{"compound": "RbBrCl2", "space_group": "R-3m", "system": "-1% biaxial strain in the (0001) plane", "method": "evGW@r²SCAN", "calculated band gap [eV]": 6.10}
{"compound": "tetragonal Al₂NiMn", "space_group": "P4/mmm", "method": "HSE06", "calculated band gap [eV]": 0.00}
{"compound": "orthorhombic Sc₂GaN₃", "space_group": "Cmcm", "method": "PET-OMAD-S+D3(BJ) (machine-learned potential)", "volume [Å³ per atom]": 12.2}
{"compound": "cubic CrPbF₆", "space_group": "Fm-3m", "method": "PBEsol", "lowest optical phonon at the zone centre (negative if imaginary) [cm⁻¹]": -35.79}
{"compound": "orthorhombic Pt₅FeCr₆", "space_group": "Immm", "method": "r²SCAN", "remark": "doubtful: it includes the strain energy of another functional's geometry", "energy of formation [eV per atom]": -0.15}
{"compound": "tetragonal cesium strontium bromide", "space_group": "P4/mbm", "method": "PBEsol", "median energy of the optical transitions [eV]": 8.229}
{"compound": "cubic CdFe₄Ta", "space_group": "F-43m", "method": "HISS", "density of states within about 0.2 eV of the Fermi level [states/eV per atom]": 0.403, "spin polarisation near the Fermi level [%]": -25.99, "largest spin moment on one atom [μB]": 3.116}
{"compound": "pyrite-type SiP2", "space_group": "Pa-3", "method": "r²SCAN", "Poisson's ratio (Hill average)": 0.193, "longitudinal speed of sound in a polycrystal [km/s]": 8.733, "transverse speed of sound in a polycrystal [km/s]": 5.387, "elastic Debye temperature [K]": 708.2}